Calculated properties

At the r2SCAN on r2SCAN+rVV10 geometries level, an O atom (in CHO2; bonded to C, and to In of the surface) of reacted HCOOH (split into CHO2 (on In and Zn) and H (on O)) on clean amorphous InGaZnO$_4$ surface (surface coverage 0.86 nm⁻²) (remark: one small patch, and a learned potential made the glass; other products may be lower) shows a Bader charge of O (ground state) of -1.26 e, a Bader charge of O (with the core hole, counting its charge) of -0.72 e and an adsorbate's gain of Bader electrons with the core hole (which overstates the charge transfer) of 0.20.
At the r2SCAN on r2SCAN+rVV10 geometries level, a surface O atom (bonded to 2 Zr, and to Si of the adsorbate; 0.1 Å above the adsorbate-free surface's top heavy atom) beside reacted trisilylamine (split into SiH3 (on O) and H6NSi2 (on Zr)) on clean monoclinic ZrO$_2$(-111) surface (surface coverage 0.75 nm⁻²) (remark: other products may be lower) shows a Bader charge of O (ground state) of -1.52 e and a Bader charge of O (with the core hole, counting its charge) of -0.90 e.
According to r2SCAN on r2SCAN+rVV10 geometries, a surface O atom (bonded to Si, and to Si of the adsorbate; 0.4 Å below the adsorbate-free surface's top heavy atom) beside the adsorbed product of the step O-H* + SiPh(OMe)3 → O-Si(OMe)3* + C6H6 on SiO$_2$ (amorphous, 4.1 surface OH per nm²) (surface coverage 0.69 nm⁻²) (remark: one small patch, and a learned potential made the glass; the surface is metastable, as it has a lower form; the product may have lower forms) has a Bader charge of O (ground state) of -1.62 e and a Bader charge of O (with the core hole, counting its charge) of -0.89 e.
At the r2SCAN level, an O atom (bonded to 2 Hf at 2.01 to 2.16 Å and 1 Mo at 2.14 Å; 2.1 Å into the monoclinic HfO2(010) from the electrode's outer plane) in a stack of monoclinic-phase HfO$_2$(010) capacitor with Mo(110) electrodes and 5.6 excess O atoms per nm² (remark: one small model of the interface) shows a Bader charge of O (ground state) of -1.28 e and a gain of electrons on the atom with a core hole (in the bands within about 1 eV of the Fermi level) of -0.03.
At the r2SCAN on r2SCAN+rVV10 geometries level, an O atom (in C5H6F3O2; bonded to H and C; donating an H bond to O) of reacted trifluoroacetylacetone (enol) (turned into C5H6F3O2 (with H from the slab, on Si)) on H/Si(100)-(2×1) (1 ML, one H per dimer atom) (surface coverage 0.85 nm⁻²) (remark: other products may be lower) shows a Bader charge of O (ground state) of -1.22 e, a Bader charge of O (with the core hole, counting its charge) of -0.73 e and an adsorbate's gain of Bader electrons with the core hole (which overstates the charge transfer) of 0.10.
At the r2SCAN on r2SCAN+rVV10 geometries level, an O atom (bonded to Mo; accepting an H bond from O) of intact adsorbed MoOCl4 on hydroxylated α-Al$_2$O$_3$(0001) (15.3 bridging OH/nm²) (surface coverage 0.73 nm⁻²) (remark: a bond of the surface opens) shows a Bader charge of O (ground state) of -0.72 e.
At the r2SCAN on r2SCAN+rVV10 geometries level, an O atom (bonded to C, and to Ir of the surface) of intact adsorbed COS on pristine Ir(111) (surface coverage 0.98 nm⁻²) (remark: at best metastable, as a reacted form is lower) shows a Bader charge of O (ground state) of -1.10 e, a Bader charge of O (with the core hole, counting its charge) of -0.72 e and an adsorbate's gain of Bader electrons with the core hole (which overstates the charge transfer) of 0.76.
At the r2SCAN on r2SCAN+rVV10 geometries level, an O atom (in C2H3O2; bonded to C, and to Zn of the surface; one of 2 alike) of reacted acetic acid (split into C2H3O2 (on Zn) and H (on O)) on hydroxylated wurtzite ZnO(0001), with 5.6 bridging OH per nm² (coverage 0.92 per nm²) (remark: the slab has an unscreened polarization field; other products may be lower) shows a Bader charge of O (ground state) of -1.26 e, a Bader charge of O (with the core hole, counting its charge) of -0.73 e, an adsorbate's gain of Bader electrons with the core hole (which overstates the charge transfer) of 0.19 and a range of the initial-state O 1s shifts over the like atoms (highest less lowest) of 0.18 eV.
At the r2SCAN level, an O atom (bonded to 2 Si at 1.62 Å with an angle of 128°; 4.3 Å into the amorphous SiO2 from the electrode's outer plane) in a stack of amorphous layers of HfO$_2$ and SiO$_2$ between TiN(001) contacts with 1.7 × 10¹⁴ cm⁻² of additional oxygen (remark: one small model of the interface) shows a Bader charge of O (ground state) of -1.68 e and a gain of electrons on the atom with a core hole (in the bands within about 1 eV of the Fermi level) of 0.00.
According to r2SCAN, a vacancy–Si defect pair (VIn–SiIn) in cubic indium oxide (charge -2, on the In site with 6 O at 2.18 Å and the In site with 6 O at 2.13 to 2.23 Å, atom: O with 1 Si at 1.63 Å and 2 In at 2.13 to 2.41 Å, 1.6 Å from the defect) has a Bader charge of O (ground state) of -1.50 e and a change in the Bader charge of O (from the perfect crystal) of -0.21 e.
According to r2SCAN on r2SCAN+rVV10 geometries, a surface O atom (bonded to H and 2 La, and to Hf of the adsorbate; donating an H bond to O; 0.1 Å above the adsorbate-free surface's top heavy atom; one of 2 alike) beside the adsorbed product of the step O-H* + HfCl4 → O-HfCl3* + HCl on hydroxylated hexagonal La$_2$O$_3$(0001) surface at a coverage of 10.0 OH nm⁻² (surface coverage 0.83 nm⁻²) (remark: one of several forms of this termination; the surface is metastable, as it has a lower form; the product may have lower forms) has a Bader charge of O (ground state) of -1.35 e and a range of the initial-state O 1s shifts over the like atoms (highest less lowest) of 0.33 eV.
According to r2SCAN on r2SCAN+rVV10 geometries, an O atom (bonded to C, and to 2 Ru of the surface; accepting an H bond from O) of intact adsorbed hexafluoroacetylacetone (enol) on O-precovered Ru(0001) (0.25 ML, hcp sites, 2×2) (surface coverage 0.99 nm⁻²) has a Bader charge of O (ground state) of -1.04 e, a Bader charge of O (with the core hole, counting its charge) of -0.71 e and an adsorbate's gain of Bader electrons with the core hole (which overstates the charge transfer) of 0.70.
According to r2SCAN, a H interstitial (H$_{i}$) in α-tin monoxide (in the q = +1 charge state) has a Bader charge of O (mean over 3 atoms 3.7 Å from the defect's centre) of -1.31 e, a Bader charge of Sn (one atom 3.8 Å from the defect's centre) of 1.33 e, a Bader charge of O (one atom 4.0 Å from the defect's centre) of -1.31 e, a Bader charge of Sn (one atom 4.1 Å from the defect's centre) of 1.27 e, a Bader charge of O (one atom 4.4 Å from the defect's centre) of -1.31 e and a Bader charge of O (one atom 5.1 Å from the defect's centre) of -1.31 e.
At the r2SCAN on r2SCAN+rVV10 geometries level, a surface O atom (bonded to 3 Hf, and to Hf of the adsorbate; 1.3 Å below the adsorbate-free surface's top heavy atom) beside the adsorbed product of the step O-H* + Hf(NEtMe)4 → O-Hf(NEtMe)3* + HNEtMe on hydroxyl-covered monoclinic HfO$_2$(-111) with OH densities of 2.3 nm⁻² (terminal) and 2.3 nm⁻² (bridging) (surface coverage 0.76 nm⁻²) (remark: the product may have lower forms) shows a Bader charge of O (ground state) of -1.37 e and a Bader charge of O (with the core hole, counting its charge) of -0.84 e.
According to r2SCAN on r2SCAN+rVV10 geometries, an O atom (bonded to C, and to 2 Mo of the surface) of intact adsorbed CO2 on Mo(110), with half a layer of O in threefold hollows (2×1) (coverage 0.89 per nm²) has a Bader charge of O (ground state) of -1.12 e, a Bader charge of O (with the core hole, counting its charge) of -0.74 e and an adsorbate's gain of Bader electrons with the core hole (which overstates the charge transfer) of 0.74.
According to r2SCAN on r2SCAN+rVV10 geometries, an O atom (bonded to 2 Si of the surface) of reacted O3 (split into O (on Si) and O2 (on Ge and Si)) on Si0.5Ge0.5(100)-(2×1), with one H on each dimer atom (coverage 0.82 per nm²) (remark: one random arrangement of the alloy; other products may be lower) has a Bader charge of O (ground state) of -1.62 e, a Bader charge of O (with the core hole, counting its charge) of -0.96 e and an adsorbate's gain of Bader electrons with the core hole (which overstates the charge transfer) of 0.31.